DFT results

At the PBE+D3(BJ) level, a neutral Ag monovacancy (V_{Ag}) in alpha′-InAg3 (supercell of 32 atoms) (remark: doubtful) shows a density of states within about 0.4 eV of the Fermi energy of 0.352 states/eV per atom.